Zr₈Sn₄CN₃ (P3̄m1) by r²SCAN -> density 7.46 g/cm³, energy above competing phases 42 meV/atom, cohesive energy 6.15 eV/atom, states at Fermi level 0.39 per eV per atom
Be₅Te₃Se₂ (I4̄m2) by r2SCAN+rVV10 -> density 4.82 g/cm³, energy above competing phases 34 meV/atom, cohesive energy 3.86 eV/atom
Pb₅Ti₅O₁₄ (P1) by PBEsol -> density 7.96 g/cm³, energy above competing phases 97 meV/atom
tungsten digermanide (I4/mmm) by r²SCAN -> density 12.10 g/cm³, energy above competing phases 127 meV/atom, cohesive energy 5.12 eV/atom, states at Fermi level 0.19 per eV per atom; vs observed: density = 12.1 g/cm³ (MoSi2 type, X-ray density, Ge-rich limit of homogeneity range, X-ray powder diffraction)
NbPd₆Ag (P4/mmm) by r²SCAN -> density 11.33 g/cm³, energy above competing phases -6 meV/atom, cohesive energy 4.54 eV/atom, states at Fermi level 0.62 per eV per atom
AgIn₂AsTe₂ (I4̄m2) by r2SCAN+rVV10 -> density 5.85 g/cm³, energy above competing phases 12 meV/atom, cohesive energy 3.08 eV/atom
Fe₅B₆ (Cmmm), NM calculation by r²SCAN -> density 6.91 g/cm³, cohesive energy 5.52 eV/atom, states at Fermi level 0.83 per eV per atom
Mg5O4(OH)2 (P-3m1) by r2SCAN+rVV10 -> density 3.21 g/cm³, energy above competing phases 17 meV/atom, cohesive energy 4.95 eV/atom
cubic CaAuBi by r²SCAN -> density 8.99 g/cm³, cohesive energy 3.41 eV/atom, states at Fermi level 0.094 per eV per atom
YIr₂B₂ (Fddd) by r²SCAN -> density 11.28 g/cm³, energy above competing phases -20 meV/atom, cohesive energy 6.99 eV/atom, states at Fermi level 0.42 per eV per atom
AlSbO₃ (R3̄) by optB86b-vdW -> density 4.62 g/cm³, energy above competing phases 13 meV/atom
V₂Cu (Immm) by r²SCAN -> density 6.95 g/cm³, energy above competing phases 141 meV/atom, cohesive energy 4.27 eV/atom, states at Fermi level 0.69 per eV per atom
Sc₂PtSi (P2₁/m) by r²SCAN -> density 6.93 g/cm³, cohesive energy 5.70 eV/atom, states at Fermi level 0.176 per eV per atom
Mn₃ZnC (Pm3̄m) by r²SCAN -> density 6.43 g/cm³, energy above competing phases -26 meV/atom, cohesive energy 3.87 eV/atom, states at Fermi level 0.38 per eV per atom
Ba₄AlSi₃ (Pmm2) by revTPSS -> density 4.21 g/cm³, states at Fermi level 0.57 per eV per atom
double perovskite strontium nickel tungstate (I4/m) by r2SCAN+U+rVV10 -> density 7.01 g/cm³, energy above competing phases -35 meV/atom; vs observed: Sr2NiWO6 (tetragonal double perovskite, I4/m): density = 6.97 g/cm³ (powder, nanostructure, 292 K, X-ray density, nanocrystalline, 49 nm crystallites, XRD Rietveld refinement)
Ba24NiZr5O36 (P-3) by r²SCAN -> density 6.08 g/cm³, energy above competing phases 54 meV/atom, cohesive energy 5.77 eV/atom
B2 YZn (Pm3̄m) by PBEsol -> density 5.87 g/cm³, energy above competing phases -22 meV/atom, states at Fermi level 1.37 per eV per atom
MgTeO4 (P21/c) by r²SCAN -> density 5.36 g/cm³, energy above competing phases -53 meV/atom, cohesive energy 4.33 eV/atom
Ta₂NbAu₂ (I4/mmm) by r²SCAN -> density 16.03 g/cm³, energy above competing phases -1 meV/atom, cohesive energy 6.02 eV/atom, states at Fermi level 0.63 per eV per atom
CdSiP2 (I-42d) by r²SCAN -> density 3.97 g/cm³, energy above competing phases -114 meV/atom, cohesive energy 3.42 eV/atom; vs observed: density = 4 g/cm³ (chalcopyrite)
β-tin(II) selenide (Cmcm) by r2SCAN+rVV10 -> density 6.21 g/cm³, energy above competing phases 20 meV/atom, cohesive energy 3.54 eV/atom; vs observed: SnSe (Pnma): density = 6.179 g/cm³ (273 K), cohesive energy = 619 kJ/mol (heats of formation)
(NO₂)₈Sb₇(AsF₆)F₄₂ (Immm) by optB86b-vdW -> density 3.37 g/cm³, energy above competing phases 0 meV/atom
TaRuP (Pnma) by r2SCAN+rVV10 -> density 12.50 g/cm³, energy above competing phases -63 meV/atom, cohesive energy 7.06 eV/atom, states at Fermi level 0.20 per eV per atom